Simulation summary

compound & case & method & distance from the K atom to its nearest neighbour, F (charge +1) [Å] \\
\hline
rhombohedral aluminium fluoride & interstitial K (Kᵢ) & HSE & 2.29 \\